MgCdHg2Te4 (space group P-42m), Ga substituting for Cd, 1 in 4 | HSE | calculated largest energy gap near the Fermi level: 0.856 eV | calculated energy of the lowest unoccupied state relative to the highest occupied state: 0.000 eV
Cs4FeO3 (space group P-1) | DFT-LDA | calculated largest energy gap near the Fermi level: 0.279 eV | calculated energy of the lowest unoccupied state relative to the highest occupied state: 0.279 eV